* Ti7MoN8 (No. 225): r²SCAN (remark: metallic, and in good metals electrons carry most of the heat) bulk over shear modulus 1.60, longitudinal sound speed 9.73 km/s, transverse sound speed 5.68 km/s, mean sound speed 6.30 km/s, Debye temperature 885 K, minimum lattice thermal conductivity 2.6 W/(m K)
* Na2BSO4F3 (P-1): r²SCAN bulk over shear modulus 1.86, longitudinal sound speed 4.37 km/s, transverse sound speed 2.44 km/s, mean sound speed 2.72 km/s, Debye temperature 356 K, minimum lattice thermal conductivity 0.99 W/(m K)